Simulation summary

Q: What does rev-vdW-DF2 give for B2NP (space group Pmm2) (at 1 GPa) (remark: doubtful)?
A: The hole effective mass mh* harmonically averaged over directions is 0.477 m0.

Q: What does DFT-PBEsol give for Pb₂HfTiO₆ (space group Pmm2)?
A: The distance from Hf to its farthest first-shell neighbor is 2.213 Å.

Task: estimate the DFT (LDA) result for HfTi₂VO₈ (space group P2).
Answer: V/N 12 Å³/atom

Task: estimate the r2SCAN+D3(BJ) result for LiSr₃SbO₆ (space group R3̄c).
Answer: G_VRH 55.18 GPa, VRH Young's modulus 140.3 GPa, stiffness matrix element C11 191.5 GPa, stiffness matrix element C12 78.79 GPa and stiffness matrix element C13 47.55 GPa

Q: What does DFT-PBEsol give for ZnSiN₂ (space group P3m1) ((0001)-plane biaxial strain: +1.5%)?
A: The a-axis length is 3.089 Å, the unit-cell edge length c is 5.175 Å, the volumetric mass density is 4.716 g/cm3, the avg. NN distance rNN is 1.791 Å, the shortest Zn–neighbor distance in the first coordination shell is 1.948 Å and the distance from Zn to its farthest first-shell neighbor is 2.090 Å.

Q: What does DFT-HSE06 give for Zr3Si5C8 (space group P3m1) (-1% uniaxial strain along [0001])?
A: The calculated minimum direct energy gap is 1.573 eV.

Task: estimate the DFT-r2SCAN result for WNb₂C₃ (space group P3̄m1).
Answer: density of states within about 0.2 eV of the Fermi energy 0.398 states/eV per atom

Q: What does rSCAN give for PbSiN2 (space group R3m)?
A: The me* is 0.38 m0.